{"compound": "Pd7LiCu4", "space_group": "Pmm2", "method": "r²SCAN", "density of states within about 0.4 eV of the Fermi level [states/eV per atom]": 0.689}
{"compound": "InAu2Sb", "space_group": "P4/mmm", "system": "-0.5% [100] uniaxial strain", "method": "r²SCAN", "calculated band gap [eV]": 0.00}
{"compound": "Co6PtPd", "space_group": "Fm-3m", "method": "PET-OMat-S (machine-learned potential)", "shear modulus (Hill average) [GPa]": 93.12, "Young's modulus (Hill average) [GPa]": 232.9, "elastic constant C11 [GPa]": 229.8, "elastic constant C12 [GPa]": 118.4, "elastic constant C44 [GPa]": 131.4, "Poisson's ratio (Hill average)": 0.250}
{"compound": "dipotassium ferrate (K2FeO4)", "space_group": "Cmcm", "method": "PBE0", "calculated band gap [eV]": 3.90}
{"compound": "InGeO3", "space_group": "P-31m", "method": "LAK", "calculated smallest direct gap [eV]": 2.339}
{"compound": "Zr3GeAs", "space_group": "Cmcm", "method": "PET-OMAD-S (machine-learned potential)", "remark": "without LO-TO splitting", "highest zone-center phonon frequency [cm⁻¹]": 341}
{"compound": "HfZr2N2", "space_group": "Immm", "method": "GGA-PBEsol", "remark": "without LO-TO splitting", "highest zone-center phonon frequency [cm⁻¹]": 547}
{"compound": "Ti2FeAuCo2Al2", "space_group": "P-4m2", "method": "AM05", "net magnetic moment [μB per atom]": 0.00}